DFT results

Crystal, Space group, Case, Theory, Remark, Result, measured
macedonite (lead(II) titanate), -, with the lattice vectors of BaTiO3, DFT (PBE), -, lowest optical phonon at the zone centre (negative if imaginary) 77.33 cm⁻¹; mean electronic relative permittivity 6.806; long-wavelength refractive index (mean over directions) 2.609; birefringence (extraordinary less ordinary index) -0.106, "unstrained PbTiO3 (P4mm): electronic permittivity 6.25; unstrained PbTiO3 (tetragonal, P4mm): refractive index 2.75 (at 589 nm)"
W2Ti2Se7Te, "P3m1, trigonal", -, DFT (PBE), -, density of states within about 0.4 eV of the Fermi level 0.374 states/eV per atom, -
Cd3S2Se, "I4/mmm, tetragonal", -, SevenNet-0 (machine-learned potential), -, volume 21.9 Å³/atom, -
Sr2TiSnO6, I4/m, +1.2% biaxial strain in the (001) plane, rigid-ion Morse (force field), doubtful, "energy relative to the unstrained cell 3.120 meV/atom; mean in-plane stress, positive in tension 3.193 GPa", -
ZrSi7C8, R3m, -, SevenNet-l3i5 (machine-learned potential), -, volume 11.2 Å³/atom, -
GaAl2BN4, Pmm2, at 8 GPa, optB88-vdW, -, electron effective mass 0.33 m_e, -
wurtzite GaAs, P63mc, -, DFT (PBEsol), -, elastic constant C13 29.13 GPa; elastic constant C33 155.1 GPa; elastic constant C44 34.57 GPa; Poisson's ratio (Hill average) 0.245; Vickers hardness (empirical estimate) 6.459 GPa; longitudinal speed of sound in a polycrystal 4.891 km/s, "GaAs (F-43m): Poisson's ratio 0.24, longitudinal speed of sound 5150 m/s; GaAs (sphalerite, F-43m): Vickers hardness 7.5 GPa (50 g load)"
Nb6Ni16Ge6Si, "Fm-3m, cubic", -, DFT (PBE), -, lattice constant a 11.43 Å, -
In8PAs7, "R3, rhombohedral", "under uniaxial strain of +1.5% in the [1-100] direction, other dimensions fixed", DFT (PBE), -, mean distance to the nearest neighbour 2.643 Å; shortest distance from As to its first shell of neighbours 2.652 Å; longest distance from As to its first shell of neighbours 2.755 Å, -
delafossite PdCoO2, R-3m, -3% uniaxial strain along [1-100], DFT (PBE), -, volume 10.5 Å³/atom, -
calcium magnesium fluoride Ca3MgF8, "Cmmm, orthorhombic", biaxially strained by -2% in the (010) plane, DFT (PBEsol), -, "energy relative to the unstrained cell 6.791 meV/atom; mean in-plane stress, positive in tension -4.407 GPa", -
potassium mercury tin chloride K2HgSnCl6, "P4/mmm, tetragonal", -, DFT (PBE), -, volume 32.4 Å³/atom, -
Lu2Ge2O5, "P-3m1, trigonal", under 3 GPa pressure, PET-MAD-S 1.6 (machine-learned potential), -, volume 13.5 Å³/atom, -
Li-La-In compound LiLaIn6, "P4/mmm, tetragonal", "under uniaxial strain of +3% in the [110] direction, other dimensions fixed", MACE-MPA-0 (machine-learned potential), without LO-TO splitting, highest zone-center phonon 209 cm-1, -
Li2PbGeSe4, "I-4, tetragonal", -, HSE06@PBE, -, calculated smallest direct gap 1.856 eV, -
Ge3HfTi2O9, "P4mm, tetragonal", -, SevenNet-0 (machine-learned potential), -, formation energy -2.26 eV/atom, -